Calculated properties

Formula & Symmetry & Case & Method & Remark & Density of states within about 0.4 eV of the Fermi energy [states/eV per atom] \\
\hline
TaC & Immm & - & revPBE & - & 0.310 \\
ordered W0.5Mo0.5Ge0.5Si1.5 & Amm2 & - & GGA-PBE & - & 0.160 \\
TiO & P-62m & Pb substituting for Ti (6-fold site), 16.7% Pb & GGA-PBE & - & 0.388 \\
Ge & P63/mmc & - & GGA-PBEsol & doubtful & 0.456 \\